Calculated properties

Task: estimate the r²SCAN result for monoclinic Tl2CuBeF6 (P2_1/m).
Answer: theoretical smallest direct gap 1.53 eV